Computed values

| Crystal | System | Theory | Wiberg bond index (WBI) for the Si-O bond to the departing group | IAO charge on the central Si atom [e] | IAO charge on the leaving O [e] | new-bond Si–F Wiberg index |
|---|---|---|---|---|---|---|
| intermediate in the aqueous cleavage of the Si-O bond of Si(OH)2-O in the ring Si(OH)2O(SiH2O)4 (a cluster model of SiO2) by F⁻ with NH4⁺ | 3 further explicit waters, etchant at 1 mol/L, its parts already together, associative path; at this point: adduct | ωB97M-V/SMD//B3LYP-D4 | 0.53 | 1.89 | -1.02 | 0.48 |